{"compound": "Mg5ZnO6", "space_group": "C2/m", "system": "uniaxial [100] strain of -1.2%", "method": "LDA", "harmonic mean of the directional hole effective masses [m0]": 1.681, "energy relative to the unstrained structure [meV per atom]": 1.160, "stress along the uniaxial loading direction (positive for tension) [GPa]": -3.416}
{"compound": "alpha-cristobalite SiO2", "system": "uniaxial [110] strain of -1%", "method": "PBEsol", "harmonic mean of the directional hole effective masses [m0]": 1.808, "energy relative to the unstrained structure [meV per atom]": 0.457, "stress along the uniaxial loading direction (positive for tension) [GPa]": -0.512}
{"compound": "Pb2SnTiO6", "space_group": "R3m", "system": "+1.6% uniaxial strain along [0001]", "method": "LDA", "harmonic mean of the directional hole effective masses [m0]": 0.950}
{"compound": "InGaAlN3", "space_group": "P3m1", "system": "-0.75% biaxial strain in the (0001) plane", "method": "PBE", "remark": "doubtful", "harmonic mean of the directional hole effective masses [m0]": 0.376}